crystal	symmetry	functional	ΔE relative to P43212 [meV per atom]
hexagonal diamond Si	P63/mmc	SCC-DFTB (tight binding)	-236.6